With r2SCAN, we obtain for a Zn atom (bonded to 4 O; 3.86 Å from the defect) at interstitial H (charge +1; as a hydroxyl; nearest metals Zn at 2.4 Å, Zn at 2.5 Å, In at 2.7 Å, Ga at 3.5 Å and In at 3.6 Å) in amorphous InGaZnO4 of low density (5.24 g/cm³) (remark: such values missed their lab check; a learned potential made the glass) a quadrupole coupling C_Q of ⁶⁷Zn of 32.1 MHz and a field-gradient asymmetry η of 0.20.